{"formula": "Th2Co2Tl", "sg": "Cmmm", "xc": "r2SCAN meta-GGA", "heat of formation [eV per atom]": -0.20}
{"formula": "YMnW2O8", "sg": "P2/c", "xc": "r2SCANh", "heat of formation [eV per atom]": -2.61}